First-principles data

DFT-HSE06 gives tetragonal La2PdPtGa4Al8 (#139) a ΔEf of -0.76 eV atom⁻¹. DFT-PBEsol predicts that LaYZn4Ga4 (Cmmm) has a ΔEf of -0.48 eV atom⁻¹. BEEF-vdW predicts that orthorhombic La2Pt2SiGe3 (#38) (remark: doubtful: it includes the strain energy of another functional's geometry) has a ΔEf of -0.87 eV atom⁻¹. SOGGA predicts that hexagonal SrZn2 intermetallic (#194) (remark: doubtful: it includes the strain energy of another functional's geometry) has a ΔEf of -0.15 eV atom⁻¹. MACE-MPA-0 (machine-learned potential) gives Ca3MgTi4O12 (Pm) a ΔEf of -3.22 eV atom⁻¹. DFT-HSE06 predicts that TaRh2Al (I4/mmm) (remark: doubtful: it includes the strain energy of another functional's geometry) has a ΔEf of -1.00 eV atom⁻¹. r²SCAN+SOC predicts that tetragonal ScW intermetallic (#129) has a ΔEf of 0.14 eV atom⁻¹. DFT-PBEsol predicts that tetragonal strontium indium aluminum telluride (SrInAlTe4) (#125) has a ΔEf of -0.76 eV atom⁻¹.